DFT results

* Si(001)-(2×1):H, reaction SiHCl(g) + H* → SiH2Cl* (insertion in a surface bond) at a surface Ge atom next to Ge, lateral cell area of 2.36 nm²: transition-state theory on ωB97M-V//r2SCAN+rVV10 (remark: not checked against measurements; a lower path may exist) log10 of the rate of crossing the barrier in s⁻¹ (from the gas at 1 Torr, per free site, 400 °C) 3.8, log10 of the rate of crossing the barrier in s⁻¹ (from the gas at 1 Torr, per free site, 600 °C) 3.5, log10 of the rate of crossing the barrier in s⁻¹ (from the gas at 1 Torr, per free site, 800 °C) 3.4, log10 of the rate of crossing the barrier in s⁻¹ (from the gas at 1 Torr, per free site, 1000 °C) 3.3, log10 of the rate constant of crossing the barrier in s⁻¹ (from the adsorbed state, 400 °C) 10.4, log10 of the rate constant of crossing the barrier in s⁻¹ (from the adsorbed state, 600 °C) 11.1
* Si(111) with a monolayer of H (one on each outermost Si atom), etch step (*Si)3Si(NH2) + H2O(g) → (*Si)2Si(NH2)(OH) + *SiH (H2O breaking the Si-Si back bond), 1.15 nm² slab model: transition-state theory on HSE06-D3(BJ)//r2SCAN+rVV10 (remark: r2SCAN+rVV10 missed its lab check on barriers) log10 of the rate of crossing the barrier in s⁻¹ (from the gas at 1 Torr, per free site, 25 °C) -27.3, log10 of the rate of crossing the barrier in s⁻¹ (from the gas at 1 Torr, per free site, 250 °C) -14.9, log10 of the rate of crossing the barrier in s⁻¹ (from the gas at 1 Torr, per free site, 600 °C) -8.2, log10 of the rate constant of crossing the barrier in s⁻¹ (from the adsorbed state, 25 °C) -22.0, log10 of the rate constant of crossing the barrier in s⁻¹ (from the adsorbed state, 250 °C) -8.1
* silanol-terminated SiO<sub>2</sub>(101) in the α-cristobalite structure, α<sub>OH</sub> = 4.9 OH/nm² (single silanols only), reaction O-Hf(MeCp)2(OMe)* + O3 → O-Hf(MeCp)(OMe)(MeCpO3)* (oxidant's insertion; following O-H* + Hf(MeCp)2Me(OMe) → O-Hf(MeCp)2(OMe)* + CH4; the grafted Hf is bonded to one O of the surface), lateral cell area of 1.63 nm²: transition-state theory on RPBE//r2SCAN+rVV10 (remark: not checked against measurements; one determinant describes ozone poorly) log10 of the rate of crossing the barrier in s⁻¹ (from the gas at 1 Torr, per free site, 100 °C) 1.0, log10 of the rate of crossing the barrier in s⁻¹ (from the gas at 1 Torr, per free site, 200 °C) 0.9, log10 of the rate of crossing the barrier in s⁻¹ (from the gas at 1 Torr, per free site, 300 °C) 0.9, log10 of the rate of crossing the barrier in s⁻¹ (from the gas at 1 Torr, per free site, 400 °C) 0.9